DFT results

[r2SCAN+rVV10] amorphous Al₂O₃ with 7.2×10¹⁴ OH/cm², reaction GeH4 → GeH3* + H* (with the H going to the surface's O), surface cell area 1.11 nm² (remark: one patch of a glass that a learned potential made; the slab has a lower form): dTS(H–O) of the bond formed in the reaction = 1.15 angstrom, dTS(Ge–Al) of the bond formed in the reaction = 2.74 angstrom, Ge–H separation at the saddle point for the bond that breaks = 1.97 angstrom, lower bound on the imaginary frequency of the transition state = 569 cm-1
[r2SCAN+rVV10] hydroxylated SiO₂(101) in the α-cristobalite phase with 4.9 single (Q³) silanol sites per nm², reaction O-H* + MoOCl4 → O-MoCl4(OH)*, surface cell area 1.63 nm²: dTS(H–O) of the bond formed in the reaction = 1.30 angstrom, dTS(Mo–O) of the bond formed in the reaction = 1.90 angstrom, O–H separation at the saddle point for the bond that breaks = 1.13 angstrom, lower bound on the imaginary frequency of the transition state = 387 cm-1
[r2SCAN+rVV10] Cu2O(100) with 5.6 bridging OH per nm² (a model of copper's native oxide), reaction C5H7O2* + H2 → Hacac + H* at a full inhibitor layer of acetylacetone (enol) (bound by Hacac + OH* → C5H7O2* + H2O; 2.8 per nm²), 1.43 nm² cell: dTS(H–O) of the bond formed in the reaction = 1.35 angstrom, dTS(H–Cu) of the bond formed in the reaction = 1.51 angstrom, H-H distance at the transition state, for a bond that the reaction breaks = 0.99 angstrom, smallest of the 3 scissile oxygen–copper bond distances at the transition state = 1.82 angstrom, longest oxygen–copper distance in the transition state among the 3 such bonds broken in the reaction = 3.57 angstrom, lower bound on the imaginary frequency of the transition state = 730 cm-1
[r2SCAN+rVV10] amorphous HfO2 with 6.7 OH per nm², carrying the product of O-H* + Ru(EtCp)2 → O-Ru(EtCp)* + EtCpH, reaction Ru(EtCp)* + H2 → RuH(EtCp)* + H* (with that H on an atom that held the fragment), 1.19 nm² cell (remark: one patch of a glass that a learned potential made; the reference surface relaxed to a lower form): dTS(H–O) of the bond formed in the reaction = 1.20 angstrom, dTS(Ru–H) of the bond formed in the reaction = 1.73 angstrom, H-H distance at the transition state, for a bond that the reaction breaks = 1.11 angstrom, lower bound on the imaginary frequency of the transition state = 786 cm-1